Calculated properties

When interstitial H in amorphous InGaZnO4 (Fermi level at the conduction band minimum, against ½H2) is calculated with HSE06 (relaxed in HSE06) (remark: a learned potential made the glass; not checked against measurements; some of its traps are shallow in r2SCAN, and may ionise in a larger cell), the standard deviation of the defect formation energy across sites (q = -1) is 0.36 eV. When one N atom replacing one O atom in amorphous In-Zn oxide (In:Zn atomic ratio 1:3) (Fermi level at the conduction band minimum, against ½N2 and ½O2) is calculated with HISS (remark: a learned potential made the glass; not checked against measurements, and a related check on crystals missed; a single hole may be bound too weakly), the standard deviation of the defect formation energy across sites (q = 0) is 0.22 eV.